First-principles data

Calculations on CsAcPtO₃ (space group C2/m, No. 12) with DFT (r2SCAN) yield a formation energy of -2.11 eV atom⁻¹.
With r²SCAN+rVV10, we obtain for K2BaZn2Se4 (space group C2/m) a formation energy of -1.35 eV atom⁻¹.